TiN(111) bearing a full monolayer of O on the next N sites, one third of them capped with H, vs. amorphous SiO₂ at 4.1 OH/nm², initial uptake of (ethylcyclopentadienyl)(pyrrolyl)ruthenium with no inhibitor, precursor partial pressure 10 Pa by transition-state theory on rev-vdW-DF2//r²SCAN+rVV10 (no better than guessing on published processes) (remark: this method missed its lab check on sticking probabilities; first steps on ideal surfaces, not a film's selectivity; one patch of a glass that a learned potential made; the limits are for a further step that takes 1 s or no time; the slab has a lower form; this approach missed its lab check on selectivity; uptake on SiO2 is rough; uptake on oxidised TiN may be too high) => lower bound of log10 of the oxidized-TiN-to-SiO₂ uptake-rate ratio at 150 °C -10.8, upper bound on log10(r_ox-TiN/r_SiO₂) at 150 °C -3.9